* intermetallic Fe3Cu (space group Pm-3m): PET-OMat-S (machine-learned potential) formation energy from the elements 0.12 eV atom⁻¹
* Li3CrH6 (lithium chromium hydride) (space group C2/m): PBEsol formation energy from the elements -0.23 eV atom⁻¹
* Hf2SnSe6 (hafnium tin selenide) (space group P-31m): optB88-vdW formation energy from the elements -1.03 eV atom⁻¹
* Pd2Si (palladium silicide) (space group Fm-3m): vdW-DF3-opt1 formation energy from the elements -0.60 eV atom⁻¹ [experiment: Pd2Si (P-62m): formation enthalpy = -240 kJ/mol (298 K)]
* orthorhombic CaVO3 (space group Pnma): HSE06 formation energy from the elements -2.77 eV atom⁻¹
* Al6N3As2Bi (space group Cm): PBEsol formation energy from the elements -0.52 eV atom⁻¹
* Hf2N (space group I41/amd): RPA@r2SCAN formation energy from the elements -1.20 eV atom⁻¹
* intermetallic NaInBi (space group P1): PET-OMAD-S (machine-learned potential) formation energy from the elements -0.20 eV atom⁻¹